First-principles data

We ran r2SCAN on AcOCl (actinium oxychloride) in P4/nmm and found that its calculated energy gap is 4.84 eV. We ran r²SCAN+D4 on NO$_3$Br (bromine mononitrate) in P2$_1$2$_1$2$_1$ and found that its density is 2.97 g/cm^3 and its energy above the convex hull of competing phases is 40 meV atom⁻¹. When Zr3ON in R-3 is calculated with phonons alone in r²SCAN, at 300 K, the electronic mean free path ℓ at T = 300 K from r²SCAN, with any spin–orbit coupling correction included is 2.5 nm and the phonon-limited electrical resistivity at 300 K is 78.99 μΩ-cm. When Zr$_4$InN$_3$ in P6$_3$/mmc is calculated with Meep, on r²SCAN, the wire grid polarizer contrast ratio at 248 nm is 30.2 dB and the TM transmittance of the wire-grid polarizer at 248 nm is 44 %. When HfSeI in Pmmn is calculated with r2SCAN, the ΔR between polarizations at 633 nm is 9 points. When grumiplucite (HgBi$_2$S$_4$) is calculated with r²SCAN+rVV10, the formation energy from the elements is -0.40 eV per atom. When LaSiTe$_3$ in P2$_1$/c (temperature: 60) is calculated with r2SCAN, the phonon thermal conductivity κ$_{ph}$ in the direction where it is highest, from the Boltzmann equation with r2SCAN at 60 K is 4.88 W/m-K, the average lattice thermal conductivity κ$_L$ at 60 K without isotope scattering (Boltzmann transport equation, r2SCAN) is 4.26 W/m-K, the proportion of heat-carrying phonon scattering due to four-phonon interactions in an r2SCAN BTE calculation at 60 K is 1.4 %, the phonon mean-free-path at a normalised accumulated thermal conductivity of 0.5 at 60 K (Peierls–Boltzmann equation, r²SCAN) is 172.2 nm, the phononic thermal conductivity κ$_{ph}$ parallel to the crystallographic a axis at 60 K from the BTE at the r2SCAN level is 3.86 W/m-K and the b-axis lattice thermal conductivity at 60 K from the Boltzmann transport equation with r2SCAN is 4.88 W/m-K. We ran r²SCAN, with independent particles on Fe$_3$MnSi$_4$ in R3 and found that its k$_{film}$(248 nm) is 1.76 and its thin-film refractive index (n) at λ = 248 nm is 3.10. We ran MPB, on r²SCAN with the gap of HSE06 on Ba3Lu4O9 in R32 and found that its shortest wavelength with anomalous dispersion in a waveguide is 620 nm. We ran HSE06, on the structure from r²SCAN on scheelite hafnium germanate and found that its ion-clamped dielectric constant from the HSE06 hybrid functional is 4.12. We ran r2SCAN on Sc$_6$HO in P-31c and found that its formation energy from the elements is -0.90 eV per atom. We ran r2SCAN on YAl3Ge3 in P63/mmc and found that its volume is 21.8 Å3/atom.